DFT results

(101) surface of α-cristobalite SiO2 with 4.9 Q³ silanols/nm², band of the C-C stretch of CH bonded to two C and Hf (mixed with the bend of CH bonded to two C and Hf; C-C stretch of CH3 bonded to C; the highest in wavenumber of 3 such; 2 modes per cell) at the reacting site after the step O-H* + Hf(MeCp)2Me(OMe) → O-Hf(MeCp)2Me* + MeOH, 1.6 nm² supercell by DFT (PBEsol) (remark: the product may have lower forms) => mean length of the stretching bonds 1.421 Å